clean W(110) surface, tris(dimethylamino)silane adsorbed on a full inhibitor layer of (dimethylamino)trimethylsilane (bound by SiMe3(NMe2) → SiC5H14N* + ½ H2; 2.0 per nm²), less one molecule per cell,, 1.48 nm² periodic slab model
functional: r²SCAN+rVV10
closest approach of the molecule's H to any surface W atom: 1.93 angstrom
z(Si, precursor) − z(top heavy atom, undisturbed layer): -1.4 angstrom
net Bader charge on the adsorbed molecule: -0.11 e